Computed values

crystal, space group, case, method, remark, result
OH adsorbed on Si-terminated IrSi(011) (axes b < a < c) precovered with 15.3 Si per nm², -, in-plane cell area 1.57 nm², r2SCAN+rVV10//rev-vdW-DF2, the same calculation in rev-vdW-DF2 missed its lab check on clean surfaces; the layer is metastable, formation energy relative to H2O(g) and H2(g) -1.64 eV; adsorption energy relative to that on the clean surface (positive = destabilized) -0.22 eV
amorphous Ga-Zn oxide (Ga:Zn = 1:2), -, "O atom (bonded to 1 Ga and 2 Zn at 1.84 to 2.12 Å), defect-free, quenched sample 4", LAK on r2SCAN geometries, such values missed their lab check; a learned potential made the glass, NQCC C_Q for ¹⁷O 3.04 MHz
AlN, -, "Ir dopant on an Al site, charge 0, spin 1, about C3v symmetry, nucleus: N with 3 Al at 1.85 to 1.88 Å and 1 Ir at 2.07 Å, 2.07 Å from the atom with the most spin, mean of 3 alike", r2SCAN on HSE06 geometries, -, ¹⁴N quadrupole coupling constant e²qQ/h 1.97 MHz; net unpaired spin inside the atomic Voronoi polyhedron 0.180 electrons
reaction Al(N(CH3)2)3* → Al(N(CH3)2)2* + N(CH3)2* on Al/Ni-terminated NiAl(110) precovered with 2.4 acac per nm², -, "1.64 nm² cell, acac: acetylacetonate", RPBE//rev-vdW-DF2, -, "Ea,app (from the gas-phase reactant) 4.58 eV; coverage-induced shift of the transition-state energy from its clean-surface value, both relative to the gas phase 4.69 eV"
hexagonal HfB2, "P6/mmm, #191", "vacancy-mediated migration of Nb, replacing hafnium, with a hafnium-site vacancy as its partner", RPBE on r2SCAN geometries, the same calculation in r2SCAN missed its lab check; may not be converged with the cell's size, Q at fixed vacancy concentration 6.49 eV
orthorhombic CaSi, "Cmcm, #63", "Si randomly substituted for Ca, 6.2 defects per 100 lattice sites, i.e. 12% of the Ca sublattice", GGA-PBEsol, many defects may have changed form on relaxing, "rms displacement u_rms of atoms from their lattice sites 0.32 angstrom; peak principal strain w.r.t. the perfect crystal of equal volume, any cell, error up to 2 percentage points 2.7 %"
amorphous InGaZnO4 with 6.9 OH per nm², -, "C atom (in C6H17N2OZr; bonded to 3 H and N; one of 2 alike) of the adsorbed product of the step O-Zr(NEtMe)3* + H2O → O-Zr(NEtMe)2(OH)* + HNEtMe (earlier: Zr(NEtMe)4 binds at O-H and loses NEtMe as HNEtMe), coverage 0.86 per nm²", HSE06 ΔSCF on r2SCAN+rVV10 geometries, "not checked against measurements; one small patch, and a learned potential made the glass; the surface is metastable, as it has a lower form; the product may have lower forms", "ΔEB C 1s relative to Zr(NEtMe)4 in the gas phase, C with 3 H and N neighbours, averaged over 4 atoms -0.24 eV"
adsorbate-free hexagonal La2O3(0001) surface, -, "reaction La* + 3 HCl(g) + 2 pyridine(g) → La vacancy holding 3 H + LaCl3(py)2(g) (py = pyridine) at a top La atom (originally bonded to 6 O), surface area of 1.20 nm² per cell", rev-vdW-DF2//r2SCAN+rVV10, not checked against measurements, ΔE_overall per atom removed -3.22 eV
surface formed by adsorbing 14.2 S per nm² on clean NiSi(010) (Miller indices in the Pnma cell whose shortest axis is b), -, "removal of one surface atom as Ni(g), surface area of 1.13 nm² per cell", r2SCAN+rVV10, "not checked against measurements; a rebuilt layer, which a real surface needn't reach; an upper bound; the starting surface has a lower form", "lowest-energy removal cost among the sites examined, any ligands taken off the surface 5.36 eV"
bare Mo(110) surface, -, "surface Mo atom (bonded to 10 Mo, and to C, O and S of the adsorbate; 0.1 Å above the adsorbate-free surface's top heavy atom) beside intact adsorbed COS, 0.89 nm⁻² coverage", r2SCAN ΔSCF on r2SCAN+rVV10 geometries, "its lab check passed, but had no case like this; partly dissociated, with a bond stretched by over 18%; at best metastable, as a reacted form is lower", "Mo 3d5/2 binding energy (referenced to the Fermi level, calibrated to one measured line) 227.87 eV; Mo 3d5/2 CLS relative to the substrate component -0.03 eV; initial-state Mo 3d5/2 chemical shift referenced to the substrate signal 0.03 eV; Mo 3d5/2 XPS shift due to final-state effects, measured from the substrate's own peak -0.06 eV"
4H-SiC, -, "K dopant on a Si site, 4H, Si(k) site, charge state +1, 2 unpaired electrons, free-carrier scattering neglected, defect concentration 1 × 10²⁰ cm⁻³, directionally averaged", r2SCAN + T-matrix and Boltzmann transport, this method missed its lab check on dopants that give free carriers; the defect's scattering is probably a little low; leaves out scattering by the defect's spin or reorientation, phonon thermal conductivity at 300 K with defect-induced force-constant changes but no mass difference 167 W m-1 K-1
bare monoclinic-phase HfO2 (-111) substrate, -, "Hf atom (bonded to 4 I, and to 2 O of the surface) of intact adsorbed HfI4, 0.76 nm⁻² coverage", PBEsol ΔSCF on r2SCAN+rVV10 geometries, not checked against measurements; less sure for a transition metal in a compound, ΔBE(Hf 4f7/2) vs. gas-phase HfI4 (reference Hf bonded to 4 I) -1.44 eV